Simulation summary

Formula	Functional	Result
orthorhombic Ba2ZnSb2 (010) with a cubic RbI (110) overlayer, coincidence cell 2	r2SCAN+rVV10	work of separation per unit area 0.403 J/m2; shortest interatomic distance across the interface 3.51 Å; interface dipole Δ -0.251 eV
R-3m Bi2Se3(0001) on P-3m1 CaMg2N2(0001)	r2SCAN+rVV10	work of separation per unit area 0.529 J/m2; shortest interatomic distance across the interface 2.82 Å; interface dipole Δ 1.05 eV
TiO2 (100) (P42/mnm) with a tetragonal Na2HgO2 (001) overlayer	r2SCAN+rVV10	work of separation per unit area 0.333 J/m2; shortest interatomic distance across the interface 2.40 Å; interface dipole Δ -1.72 eV
orthorhombic TiGe2 (111) with a tetragonal ZrAl3 (001) overlayer	r2SCAN+rVV10	work of separation per unit area 2.35 J/m2; shortest interatomic distance across the interface 2.45 Å; work function difference (ZrAl3 minus TiGe2) -0.204 eV
P4/nmm BiOF(001) on P-3m1 BaMg2P2(0001)	r2SCAN+rVV10	work of separation per unit area 0.973 J/m2; shortest interatomic distance across the interface 1.98 Å; interface dipole Δ -0.302 eV
fcc Cu (110) with a hexagonal Nb3Te4 (10-10) overlayer, coincidence cell 4	r2SCAN+rVV10	work of separation per unit area 1.82 J/m2; shortest interatomic distance across the interface 2.49 Å; work function difference (Nb3Te4 minus Cu) -0.773 eV
tetragonal GeO2 (100) with a TiO2 (100) (P42/mnm) overlayer	r2SCAN+rVV10	work of separation per unit area 2.74 J/m2; shortest interatomic distance across the interface 1.89 Å; interface dipole Δ -0.967 eV
Pm-3m LaPb3(100) on Im-3m W(100)	r2SCAN+rVV10	work of separation per unit area 3.10 J/m2; shortest interatomic distance across the interface 2.86 Å; work function difference (LaPb3 minus W) -0.215 eV